Simulation summary

compound, space group, method, result
K₁₁Cd₂Sb₅, P-1, r2SCAN+rVV10, average Bader charge of K 0.72 e; average Bader charge of Cd 0.09 e; average Bader charge of Sb -1.63 e
Mn₅Si₂, P4₁2₁2, r2SCAN, average Bader charge of Mn 0.28 e; average Bader charge of Si -0.70 e
Rb₃ScU₂Se₆, C2/m, r2SCAN+rVV10, average Bader charge of Rb 0.78 e; average Bader charge of Sc 1.80 e; average Bader charge of U 1.84 e; average Bader charge of Se -1.31 e
Li₂ScNpTe₄, P2/m, r2SCAN+rVV10, average Bader charge of Li 0.90 e; average Bader charge of Sc 1.71 e; average Bader charge of Np 1.63 e; average Bader charge of Te -1.29 e
Ni₄Pt, Imma, r2SCAN, average Bader charge of Ni 0.17 e; average Bader charge of Pt -0.67 e
AgSbCl₆, C2/m, r2SCAN+rVV10, average Bader charge of Ag 0.69 e; average Bader charge of Sb 2.31 e; average Bader charge of Cl -0.50 e
Y₂FeGa, P4/mmm, r2SCAN, average Bader charge of Y 1.44 e; average Bader charge of Fe -1.40 e; average Bader charge of Ga -1.47 e
Cs₂Pb₂Se₃, C2/c, r2SCAN+rVV10, average Bader charge of Cs 0.77 e; average Bader charge of Pb 0.80 e; average Bader charge of Se -1.05 e
Hf₂IrPd, C2/m, r2SCAN, average Bader charge of Hf 1.71 e; average Bader charge of Ir -1.96 e; average Bader charge of Pd -1.45 e
Y₃Ni₇Pd₂, R-3m, r2SCAN, average Bader charge of Y 1.61 e; average Bader charge of Ni -0.50 e; average Bader charge of Pd -0.66 e
Pd₂CuAu, P4/mmm, r2SCAN, average Bader charge of Pd -0.06 e; average Bader charge of Cu 0.38 e; average Bader charge of Au -0.26 e
Cs₃Hg₂PaSe₆, C2/m, r2SCAN+rVV10, average Bader charge of Cs 0.78 e; average Bader charge of Hg 0.41 e; average Bader charge of Pa 2.19 e; average Bader charge of Se -0.89 e